First-principles data

Calculations on Cu2Ag3PdSn2 (Pm) with r²SCAN+rVV10 (remark: doubtful: it includes the strain energy of another functional's geometry) yield a ΔH_mix relative to Cu₃Ag₃Sn₂ (Pmm2) and Ag₃Pd₃Sn₂ (Pmm2) of -11.52 meV/atom.

Calculations on Si substituting for Al (next to 3 P and 1 Sb) in AlIn₃P₂Sb₂ (P1, No. 1) (1 in 4) with MACE-MPA-0 (machine-learned potential) yield a substitution energy of 1.34 eV.

With vdW-DF-cx, we obtain for a neutral Li interstitial in Sr2IrPdO6 (P-1) (30-atom cell, from the pure elements) (remark: doubtful: it includes the strain energy of another functional's geometry) a formation enthalpy of -2.72 eV.

Calculations on the (100) surface of W4Mn (I4/m) (6.9 Å film) with HISS (remark: doubtful: it includes the strain energy of another functional's geometry) yield an E_surf of 3.35 J m-2.

Calculations on the (11-20) face of Ni₂Co₃ (R-3m, No. 166) (4.9 Å film) with DFT-r2SCAN yield a N(E) within ~0.2 eV of E_F of 0.816 states/eV per atom, a spin polarization near the Fermi level of -65.01 % and a largest atomic spin magnetic moment of 2.073 μB.

With PBEsol+DMFT, we obtain for Ni₄GdGe (Cmmm, No. 65) (remark: 4f levels left out) a theoretical bandgap of 0.00 eV.

Calculations on VNbO₅ (P-1, No. 2) with AM05 yield a theoretical bandgap of 1.66 eV.

With r²SCAN+SOC, we obtain for the (110) face of AlRu₂Sc₃ (P4/mmm, No. 123) (6.9 Å film) a N(E) within ~0.2 eV of E_F of 0.783 states/eV per atom.

With DFT-HSE06, we obtain for a neutral vacancy on the H sublattice in AlRbSbH (R3m, No. 160) (32-atom cell, from the pure elements) (remark: doubtful: it includes the strain energy of another functional's geometry) a formation enthalpy of 1.12 eV.

With DFT-HSE06, we obtain for Cd3Zn4SSe6 (Cm) a theoretical maximum gap around the Fermi energy of 1.864 eV and a theoretical electronic gap between occupied and empty levels of 1.864 eV.

Calculations on a free-standing 2D crystal of TiZr₂S₃Se₃ (Cm, No. 8) (1 layer) with r²SCAN+D3(BJ) yield a cleavage energy E_cl of 0.35 J m-2.

Calculations on the (010) surface of Au6Ag2Ge (Cmmm) (21.1 Å film) with DFT-HSE06 yield a N(E) within ~0.2 eV of E_F of 0.269 states/eV per atom.

Calculations on the (0001) surface of Cu3In (P63/mmc) (6.4 Å film) with PBEsol+D3(BJ) (remark: doubtful: it includes the strain energy of another functional's geometry) yield an E_surf of 1.99 J m-2.

Calculations on F substituting for O (next to 3 Bi) in Bi₄MgO₈ (P-1, No. 2) (1 in 16) with DFT-HSE06 yield a theoretical electronic gap between occupied and empty levels of 0.800 eV, a total spin moment per cell of 1 μB and a largest atomic spin magnetic moment of 0.192 μB.

Calculations on a neutral vacancy on the O sublattice (site 2 of 3) in LiK₂BO₃ (C2, No. 5) (28-atom cell) with DSH yield a theoretical maximum gap around the Fermi energy of 4.945 eV and a theoretical electronic gap between occupied and empty levels of 4.945 eV.

With DFT-r2SCAN, we obtain for C substituting for N (next to 3 Al and 1 Mo) in MoAlN2 (P3m1) (25% C) an a of 3.121 Å, a c of 5.526 Å, an average nearest-neighbor distance at the 4-coordinate dopant site of 1.946 Å and a lattice volume change on a per-atom basis of 4.784 %.